Calculations on Cs2FeAuF6 (space group Fm-3m, No. 225) with DFT-PBE yield a net magnetisation μ0M calculated with the PBE functional of 0.00 T.